First-principles data

* one sodium atom on an unsupported, defect-free hexagonal bilayer of SiO2: r2SCAN+rVV10 (remark: not checked against measurements) barrier to pass through the sheet from where it lands 0.70 eV
* single ruthenium atom on free-standing monolayer 1H-MoS2 with O in place of both S atoms of one column: rev-vdW-DF2 on r2SCAN+rVV10 geometries (remark: not checked against measurements; assumes that the spin changes freely) barrier to pass through the sheet from where it lands 2.40 eV
* one yttrium atom on an unsupported GaS monolayer with one sulfur vacancy on the upper side: r2SCAN+rVV10 (remark: not checked against measurements; a trap on the path costs more to leave; from below, a trap on the path costs more to leave; the highest hop lies on one face, not in the crossing; leaving the opening costs more) barrier to pass through the sheet from where it lands (from above) 1.35 eV, barrier to pass through the sheet from where it lands (from below) 0.40 eV
* single Bi atom on suspended single-layer 1H-NbS2 with one V_S in the top face: r2SCAN+rVV10 on rev-vdW-DF2 geometries (remark: not checked against measurements; from below, a trap on the path costs more to leave; noisy, as this method makes the sheet falsely magnetic) barrier to pass through the sheet from where it lands (from above) 4.99 eV, barrier to pass through the sheet from where it lands (from below) 4.20 eV
* single Na atom on freestanding monolayer 1H-WSe2 with one W and its six coordinating Se atoms removed: RPBE on r2SCAN+rVV10 geometries (remark: not checked against measurements; the empty opening is metastable; leaving the opening costs more) barrier to pass through the sheet from where it lands 0.27 eV
* one Ni adatom on free-standing monolayer 1H-MoS2 with a 21.8° pentagon-heptagon tilt boundary containing Mo-Mo bonds: r2SCAN+rVV10 (remark: not checked against measurements; assumes that the spin changes freely; leaving the opening costs more) barrier to pass through the sheet from where it lands 0.97 eV
* Mg adatom on substrate-free graphene with a 5/7-ring tilt grain boundary of misorientation 21.8°: RPBE on r2SCAN+rVV10 geometries (remark: not checked against measurements; assumes that the spin changes freely) barrier to pass through the sheet from where it lands 5.85 eV
* single Rh adatom on a free-standing pristine GaSe monolayer: r2SCAN+rVV10 (remark: not checked against measurements; a trap on the path costs more to leave) barrier to pass through the sheet from where it lands 0.04 eV
* single Ag atom on unsupported 1H-phase MoSe2 monolayer with one Mo atom removed: r2SCAN+rVV10 (remark: not checked against measurements; the atom falls into the opening, which then holds it; leaving the opening costs more) barrier to pass through the sheet from where it lands 0.00 eV
* one Ga atom on free-standing monolayer 1T-PtSe2 with one Se vacancy in the upper face: RPBE on r2SCAN+rVV10 geometries (remark: not checked against measurements; may not be converged; from below, a trap on the path costs more to leave; leaving the opening costs more) barrier to pass through the sheet from where it lands (from above) 1.33 eV, barrier to pass through the sheet from where it lands (from below) 0.51 eV
* one Ti atom on free-standing monolayer 1H-TaS2 with one Ta vacancy: rev-vdW-DF2 (remark: not checked against measurements; the atom falls into the opening, which then holds it; a hop in from further out wasn't calculated; leaving the opening costs more) barrier to pass through the sheet from where it lands 0.00 eV
* one Ta atom on suspended single-layer 1H-WSe2 with two adjacent Se2 double vacancies, each an empty column: rev-vdW-DF2 on r2SCAN+rVV10 geometries (remark: not checked against measurements; leaving the opening costs more) barrier to pass through the sheet from where it lands 1.27 eV
* single Cs atom on freestanding 1H-MoS2 monolayer with two adjacent S vacancies in the top S layer: HSE06+rVV10 on r2SCAN+rVV10 geometries (remark: not checked against measurements) barrier to pass through the sheet from where it lands (from above) 10.91 eV, barrier to pass through the sheet from where it lands (from below) 10.57 eV
* single Re atom on free-standing graphene with a C monovacancy: RPBE on r2SCAN+rVV10 geometries (remark: not checked against measurements; assumes that the spin changes freely; leaving the opening costs more) barrier to pass through the sheet from where it lands 3.82 eV
* isolated iridium atom on a free-standing hexagonal BN monolayer with a quadruple vacancy, formed by removing one B atom and the three atoms bonded to it: r2SCAN+rVV10 (remark: not checked against measurements; leaving the opening costs more) barrier to pass through the sheet from where it lands 0.01 eV
* one Fe atom on free-standing monolayer InSe with one Se vacancy in the upper face: rev-vdW-DF2 on r2SCAN+rVV10 geometries (remark: not checked against measurements; leaving the opening costs more) barrier to pass through the sheet from where it lands (from above) 0.88 eV, barrier to pass through the sheet from where it lands (from below) 0.49 eV, barrier to pass through the sheet from its deepest site 1.96 eV
* one Zr atom on free-standing monolayer h-BN with a six-atom hole (one ring) whose 6 rim atoms each carry one H: r2SCAN+rVV10 (remark: not checked against measurements) barrier to pass through the sheet from where it lands 0.27 eV
* single Rh adatom on a free-standing pristine 1T-PtS2 monolayer: RPBE on r2SCAN+rVV10 geometries (remark: not checked against measurements; may not be converged; a trap on the path costs more to leave) barrier to pass through the sheet from where it lands 2.34 eV
* one Pb adatom on free-standing monolayer 1H-MoS2 with a 21.8° pentagon-heptagon tilt boundary containing S-S bonds: rev-vdW-DF2 on r2SCAN+rVV10 geometries (remark: not checked against measurements) barrier to pass through the sheet from where it lands 2.89 eV
* single Sr atom on suspended single-layer 1H-MoS2 with one V_S in the top face: r2SCAN+rVV10 (remark: not checked against measurements; an electronic state is unsure; assumes that the spin changes freely) barrier to pass through the sheet from where it lands (from above) 9.23 eV, barrier to pass through the sheet from where it lands (from below) 7.94 eV
* single Ir atom on suspended single-layer 1H-MoS2 with one V_S in the top face: RPBE on r2SCAN+rVV10 geometries (remark: not checked against measurements) barrier to pass through the sheet from where it lands (from above) 4.36 eV, barrier to pass through the sheet from where it lands (from below) 2.50 eV
* isolated In atom on substrate-free 1H-MoS2 single layer with a through-thickness S divacancy, one S atom missing from each face at the same lateral site: r2SCAN+rVV10 (remark: not checked against measurements) barrier to pass through the sheet from where it lands 4.25 eV
* free-standing defect-free h-BN monolayer with one Rh adatom, at 6% biaxial tensile strain: r2SCAN+rVV10 (remark: not checked against measurements) barrier to pass through the sheet from where it lands 3.28 eV
* one Li atom on a free-standing octahedral (1T) ZrS2 monolayer missing one S atom from the upper face and a nearest S atom from the lower face: HSE06+rVV10 on r2SCAN+rVV10 geometries (remark: not checked against measurements; the empty opening is metastable; assumes that the spin changes freely) barrier to pass through the sheet from where it lands 1.60 eV
* single Hf adatom on a free-standing pristine 1T-ZrS2 monolayer: r2SCAN+rVV10 (remark: not checked against measurements) barrier to pass through the sheet from where it lands 2.29 eV
* one Sr atom on free-standing graphene with a 21.8° tilt boundary of pentagons and heptagons: RPBE on r2SCAN+rVV10 geometries (remark: not checked against measurements) barrier to pass through the sheet from where it lands 10.75 eV
* In adatom on freestanding h-BN (monolayer) with a four-atom pore, made by removing one N and its three neighbours, with all 6 rim atoms replaced by O: HSE06+rVV10 on r2SCAN+rVV10 geometries (remark: not checked against measurements) barrier to pass through the sheet from where it lands 0.89 eV
* lone copper adatom on suspended monolayer 1H-MoTe2 with one oxygen dopant replacing an Te atom of the upper face: HSE06+rVV10 on r2SCAN+rVV10 geometries (remark: not checked against measurements) barrier to pass through the sheet from where it lands (from above) 0.99 eV, barrier to pass through the sheet from where it lands (from below) 1.02 eV
* single Pd atom on suspended single-layer 1H-MoTe2 with one V_Te in the top face: RPBE on r2SCAN+rVV10 geometries (remark: not checked against measurements) barrier to pass through the sheet from where it lands (from above) 3.17 eV, barrier to pass through the sheet from where it lands (from below) 1.40 eV
* one Sn atom on free-standing graphene with a divacancy whose 4 rim atoms are replaced by N and O in turn: HSE06+rVV10 on r2SCAN+rVV10 geometries (remark: not checked against measurements) barrier to pass through the sheet from where it lands 2.21 eV
* one Pb atom on free-standing pristine hexagonal bilayer SiO2: RPBE on r2SCAN+rVV10 geometries (remark: not checked against measurements) barrier to pass through the sheet from where it lands 2.71 eV
* single Hf adatom on a free-standing pristine 1T-PtSe2 monolayer: HSE06+rVV10 on r2SCAN+rVV10 geometries (remark: not checked against measurements; may not be converged) barrier to pass through the sheet from where it lands 1.63 eV